Simulation summary

formula  space group  system  method  remark  result
hafnium boride (HfB)  Cmcm  (100)-oriented surface, 10.5 Å thick  HSE  doubtful: it includes the strain energy of another functional's geometry  surface energy 3.07 J m⁻²
Mn-Co compound Mn₃Co₂  C2/c  (001)-oriented surface, 11.7 Å thick  GGA-PBEsol  doubtful  work function φ 4.48 eV
cesium samarium sulfide (CsSmS₂)  R3̄m  (112̄0)-oriented surface, 4.2 Å thick  GGA-PBEsol  doubtful: the average over energy may be far from the value at the Fermi level itself, and can even change the other way  D(E) averaged from about 0.2 eV below to about 0.2 eV above EF 1.917 states/eV per atom
Au-Ag-Sn compound Au₆Ag₅Sn  -  (010) thin film, approximately 9 Å in thickness, {11-20}-oriented in the parent hexagonal frame, lithium in place of the outermost silver  GGA-PBEsol  -  work function φ 3.80 eV